Within r²SCAN, Sr₆Ag₂O [P2₁/c, no. 14] is found to have a mean net atomic charge of Sr from Bader analysis of 1.10 e, a mean net atomic charge of Ag from Bader analysis of -2.51 e and a mean net atomic charge of O from Bader analysis of -1.60 e. In2CrS4 [Imma] was studied in r²SCAN, where its mean net atomic charge of In from Bader analysis equals 1.38 e, its mean net atomic charge of Cr from Bader analysis equals 1.29 e and its mean net atomic charge of S from Bader analysis equals -1.01 e.